Calculations on H_i in a-In-Ga-Zn-O (In:Ga:Zn = 1:4:1) (sample #5, 174 atoms) with HSE06 + transition-state theory with r²SCAN prefactors (remark: a learned potential made the glass; the activation energy is too high, to judge by measurements) yield a log10 defect diffusivity (cm²/s), 300 °C, EF at conduction band minimum, trapping at q = -1 of -13.5. Calculations on oxygen vacancy in amorphous mixed Ga–Zn oxide, metal ratio Ga:Zn = 5:1 (sample mean) with r²SCAN + transition-state theory (remark: a learned potential made the glass; not checked against measurements) yield a log D (base 10, D in cm²/s) for the +2 charge state at 100 °C of -23.3.